Calculated properties

SnTaV2O8 (Cmmm) / r2SCAN+U / plasma frequency ω_p: 0.72 eV / rms electron group velocity at E_F: 1.40 ×10⁵ m/s / ρλ: 142 ×10⁻¹⁶ Ω m² / lowest Drude plasma frequency: 0.52 eV / largest principal plasma frequency: 0.99 eV / resistivity–mean free path product along the best axis: 79.4 ×10⁻¹⁶ Ω m²
Sc2Ni4GaSi3 (P-4m2) / r²SCAN / plasma frequency ω_p: 4.75 eV / rms electron group velocity at E_F: 4.68 ×10⁵ m/s / ρλ: 10.6 ×10⁻¹⁶ Ω m² / lowest Drude plasma frequency: 3.86 eV / largest principal plasma frequency: 5.14 eV / resistivity–mean free path product along the best axis: 8.90 ×10⁻¹⁶ Ω m²
Cr4InGaN2 (P-6m2) / r²SCAN / plasma frequency ω_p: 1.52 eV / rms electron group velocity at E_F: 2.09 ×10⁵ m/s / ρλ: 52.5 ×10⁻¹⁶ Ω m² / lowest Drude plasma frequency: 1.33 eV / largest principal plasma frequency: 1.61 eV / resistivity–mean free path product along the best axis: 48.4 ×10⁻¹⁶ Ω m²
Hf2Ta4C3As3 (C2/c, monoclinic) / r²SCAN / plasma frequency ω_p: 3.26 eV / rms electron group velocity at E_F: 5.26 ×10⁵ m/s / ρλ: 25.7 ×10⁻¹⁶ Ω m² / lowest Drude plasma frequency: 2.82 eV / largest principal plasma frequency: 3.46 eV / resistivity–mean free path product along the best axis: 22.8 ×10⁻¹⁶ Ω m²